Computed values

Task: estimate the HSE06 hybrid DFT result for the (100) orthorhombic ordered Cd0.4Hg0.6Te surface (Imm2, orthorhombic) (film 9.2 angstroms in thickness).
Answer: calculated E_g^dir 1.565 eV

Task: estimate the HSE03 result for the (11-20) trigonal FrK2H3 surface (P-3m1, trigonal) (film 8.3 angstroms in thickness).
Answer: calculated E_g^dir 2.970 eV

Q: What does rev-vdW-DF2 give for the (010) monoclinic LuBiO4 surface (P2/c, monoclinic) (film 10.8 angstroms in thickness) (remark: doubtful: the cells may differ in a second way, such as a distortion that only some of them made, so their differences needn't come from the stated change)?
A: The calculated E_g^dir is 1.031 eV.

Q: What does TASK give for triclinic PtTeCl2 (P-1, triclinic)?
A: The calculated E_g^dir is 1.632 eV.